Simulation summary

Task: estimate the DFT-HSE06 result for GdMnSb2O8 (P2) (remark: doubtful: the cell and its end members may not have kept one structure).
Answer: mixing enthalpy with respect to P2/c GdSbO4 and P2/c MnSbO4 55.59 meV/atom